{"compound": "Li2BeGeS4", "space_group": "Pna21, no. 33", "method": "r²SCAN", "bulk modulus B [GPa]": 50}
{"compound": "Ca3HfSi2O9", "space_group": "P21/c", "method": "r²SCAN", "bulk modulus B [GPa]": 114}
{"compound": "BaCu2O", "space_group": "P4/nmm, no. 129", "method": "r²SCAN", "bulk modulus B [GPa]": 81}
{"compound": "CmFeB", "space_group": "P4/nmm, no. 129", "method": "r²SCAN", "bulk modulus B [GPa]": 69}
{"compound": "Cs4Pt3S5", "space_group": "R-3, no. 148", "method": "r²SCAN", "bulk modulus B [GPa]": 23}
{"compound": "Ga8ON7", "space_group": "P3m1, no. 156", "method": "r²SCAN", "bulk modulus B [GPa]": 180}
{"compound": "MgBeC", "space_group": "P4/nmm, no. 129", "method": "r2SCAN+rVV10", "bulk modulus B [GPa]": 146}
{"compound": "Li4Al20O31", "space_group": "P1, no. 1", "method": "r²SCAN", "bulk modulus B [GPa]": 204}
{"compound": "ScMgRuH6", "space_group": "F-43m", "method": "r²SCAN", "bulk modulus B [GPa]": 91}
{"compound": "CsHf3Bi4Sb", "space_group": "P3m1", "method": "r²SCAN", "bulk modulus B [GPa]": 24}
{"compound": "FeW6O12", "space_group": "R3, no. 146", "method": "r²SCAN", "bulk modulus B [GPa]": 129}
{"compound": "LiMg2N2", "space_group": "P-3m1, no. 164", "method": "r²SCAN", "bulk modulus B [GPa]": 105}